Simulation summary

We ran r²SCAN+rVV10 on La6SbTe3S2 (space group C2/m) and found that its small-sphere absorption in water over the 400–700 nm range is 13 μm²/μm³ and its small-sphere absorption in water over the 700–1350 nm range is 21 μm²/μm³.